DFT results

crystal; symmetry; system; method; remark; ¹⁷O Fermi contact term [MHz]; ¹⁷O anisotropic hfi parameter (A∥ − a)/2 [MHz]; ¹⁷O quadrupole coupling constant [MHz]; net unpaired spin inside the atomic Voronoi polyhedron [electrons]
monoclinic HfO2; P21/c; Hg on Hf's site, charge -3, spin 1/2, about C1 symmetry, nucleus: O with 2 Hf at 1.93 to 2.01 Å and 1 Hg at 2.28 Å, 2.28 Å from the atom with the most spin; DD-PBE0 on HSE06 geometries; this charge is never the stable one; -78.7; -6.76; -0.53; 0.057